Task: estimate the HSE06 result for the Ti3MoCo2(101) surface in P4/mmm (11.4 Å film).
Answer: WF 3.99 eV

Q: What does HSE06 give for the (001) surface of SrPtIn in P213 (7.0 Å film)?
A: The WF is 3.74 eV.